DFT results

With PBEsol, we obtain for Ba3Hf2S7 [I4/mmm] an electron effective mass m* of 0.23 m_e.
Calculations on SbCl5 (antimony(V) chloride) [P63/mmc] (at 1 GPa) with HSE06+D3 yield an electron effective mass m* of 0.42 m_e.
With PBEsol, we obtain for AlNbO6Pb2 [Fm-3m] an electron effective mass m* of 0.56 m_e.
With r2SCAN+D3(BJ), we obtain for C2H7N3S2 [P-1] an electron effective mass m* of 1.67 m_e.